DFT results

With rSCAN, we obtain for monoclinic MgO₄Zn₃ [Cm, #8] (remark: doubtful: it includes the strain energy of another functional's geometry) an energy relative to the Pc ordering of -0.290 meV atom⁻¹.